Computed values

crystal; symmetry; case; theory; remark; result
BaScBO3F2; #190; -; PBEsol; -; "orientationally averaged effective hole mass (harmonic average) 4.070 m_e; modulus of rigidity (Hill average) 32.20 GPa; E_Hill 83.47 GPa; elastic stiffness c11 122.5 GPa; elastic stiffness c12 74.76 GPa"
SrSc2TiO6; #26; -; r²SCAN; doubtful: it includes the strain energy of another functional's geometry; formation enthalpy -3.42 eV atom⁻¹
ordered Al0.25Ga0.75N; #156; under uniaxial strain of -2.25% in the [11-20] direction; PBEsol; -; mean atomic volume 11.0 Å³/atom
Ag2CuAl; #10; -; r²SCAN; -; theoretical VBM–CBM gap 0.00 eV
Zn7S4Se3; R3m; -; MACE-MPA-0 (machine-learned potential); without LO-TO splitting; maximum zone-center phonon frequency (no LO-TO splitting) 309 cm⁻¹
VSnS4; P3m1; -; PBEsol; doubtful: it includes the strain energy of another functional's geometry; formation enthalpy -0.59 eV atom⁻¹
LaPd2; P6/mmm; +2% biaxial strain in the (0001) plane; PBE; doubtful; strain-induced change in total energy 9.949 meV atom⁻¹
ScPd3; #221; in the ScAl3 lattice; PBEsol; -; "average nearest-neighbor distance 2.880 Å; mean Pd-site bond distance (CN = 12) 2.880 Å"
ordered In0.75Ga0.25Se0.75S0.25; #156; -; PET-OMat-S+D3(BJ) (machine-learned potential); -; K0 29 GPa
rhombohedral Sb; #166; (10-10) plane strained biaxially by -3%, remaining dimensions unchanged; PET-OMat-S (machine-learned potential); -; "strain-induced change in total energy 15.67 meV atom⁻¹; ⟨σ∥⟩ (tension positive) -3.000 GPa"
LuVHg; #42; -1% (010) biaxial strain; PBEsol; -; mean atomic volume 19.9 Å³/atom
In3Sb2As; #20; -; SevenNet-l3i5 (machine-learned potential); -; mean atomic volume 34.2 Å³/atom